First-principles data

We ran DFT-PBEsol on monoclinic Pb$_{5}$SrS$_{6}$ [C2/m] and found that its bulk modulus is 59 GPa. We ran DFT-PBEsol on tetragonal GaZn$_{2}$Au [P4/mmm] and found that its bulk modulus is 100 GPa. We ran DFT (r2SCAN) on CdZn2SeTeS [Cm] and found that its bulk modulus is 57 GPa. We ran DFT-PBEsol on Hf2GeC [P4/mmm] and found that its bulk modulus is 169 GPa. When LuMnNO [P4/mmm] is calculated with PET-OMat-S (machine-learned potential) (remark: not the ground state), the bulk modulus is 158 GPa. When CuAlI4 [I-4] is calculated with PET-OMat-S+D3(BJ) (machine-learned potential), the bulk modulus is 15 GPa. We ran DFT-PBEsol on tetragonal PdNb$_{8}$ [I4/mmm] and found that its bulk modulus is 191 GPa. We ran PET-OMAD-S (machine-learned potential) on tetragonal In$_{4}$PAsSb$_{2}$ [P-42m] and found that its bulk modulus is 48 GPa. When MgCd2ZnSe4 [P-42m] is calculated with PET-OMat-S (machine-learned potential), the bulk modulus is 47 GPa. We ran DFT-PBEsol on orthorhombic P$_{2}$SSe$_{2}$ [Immm] and found that its bulk modulus is 69 GPa. When rhombohedral Bi$_{2}$BeK$_{2}$Cs$_{2}$ [R-3m] is calculated with DFT-PBEsol, the bulk modulus is 12 GPa. When YScS3 [C2/m] is calculated with HSE06+D3(BJ), the bulk modulus is 45 GPa. When tetragonal CuCsC$_{2}$ [P4/mmm] is calculated with DFT-PBEsol, the bulk modulus is 30 GPa. When tetragonal Ru$_{4}$La$_{4}$Si$_{3}$Ge [I4mm] is calculated with PET-OMAD-S (machine-learned potential), the bulk modulus is 79 GPa. When tetragonal MoW$_{5}$Si$_{2}$ [P-4m2] is calculated with DFT-PBEsol, the bulk modulus is 292 GPa. We ran MACE-MPA-0 (machine-learned potential) on MgPb2SnSe4 [P2/m] and found that its bulk modulus is 49 GPa. We ran DFT (r2SCAN) on tetragonal Fe$_{2}$SiGe [P4/mmm] and found that its bulk modulus is 238 GPa. We ran hybrid DFT (HSE06) on tetragonal In$_{2}$LuLa$_{5}$N$_{2}$ [I4/mmm] and found that its bulk modulus is 74 GPa. When BaV2P2 [I4/mmm] is calculated with DFT-PBEsol, the bulk modulus is 89 GPa. We ran SevenNet-l3i5 (machine-learned potential) on tetragonal Al$_{2}$CuMo [P4/mmm] and found that its bulk modulus is 170 GPa. When hexagonal YCaS$_{2}$ [P6$_{3}$/mmc] is calculated with DFT-PBEsol, the bulk modulus is 78 GPa. We ran DFT-PBEsol on tetragonal cadmium aluminate (CdAl$_{2}$O$_{4}$) [P-42m] and found that its bulk modulus is 108 GPa. We ran DFT-PBEsol on orthorhombic AlZnPO [Pca2$_{1}$] and found that its bulk modulus is 96 GPa. We ran DFT-PBEsol on orthorhombic TiAg$_{2}$Se$_{3}$ [Imm2] and found that its bulk modulus is 59 GPa. We ran PET-OMat-S (machine-learned potential) on orthorhombic Nb$_{6}$Ti$_{2}$Zr [Fmmm] and found that its bulk modulus is 125 GPa. We ran PET-OMat-S (machine-learned potential) on Ni2HfAs2 [P-3m1] and found that its bulk modulus is 138 GPa. When rhombohedral Sr$_{4}$GeSn [R-3m] is calculated with DFT (LDA), the bulk modulus is 31 GPa. We ran PET-OMat-S (machine-learned potential) on tetragonal CuIr$_{2}$Hf [I4/mmm] and found that its bulk modulus is 210 GPa. We ran optPBE-vdW on tetragonal InAuNi$_{2}$ [P4/mmm] and found that its bulk modulus is 137 GPa. We ran PBEsol+U on rhombohedral Co$_{4}$P$_{4}$SeS$_{3}$ [R3] and found that its bulk modulus is 162 GPa. We ran PET-MAD-S 1.6 (machine-learned potential) on Ta4WTi [P4/mmm] and found that its bulk modulus is 144 GPa. We ran hybrid DFT (HSE06) on orthorhombic AgPdRhHf [Pmmm] and found that its bulk modulus is 180 GPa.